- Ti on Mo's site in free-standing monolayer 2H-MoSe2: hybrid DFT (HSE06) (remark: such values missed their lab check) (-/2-) double acceptor level above the valence band 1.61 eV, (-/2-) double acceptor level below the conduction band 0.36 eV, (-1/-2) charge transition level relative to the vacuum level -4.11 eV
- substitutional fluorine impurity (F_O) in an amorphous oxide of Ga and Zn in the atomic ratio 1:5, O site with Ga–O = 1.82 Å and Zn–O = 1.94, 2.07, 2.11 Å before defect formation, E<sub>F</sub> = E<sub>CBM</sub>, chemical potentials from ½F<sub>2</sub> and ½O<sub>2</sub>: DFT (r2SCAN) (remark: a learned potential made the glass; not checked against measurements; one site in one model) formation energy of the defect in the +1 charge state -0.84 eV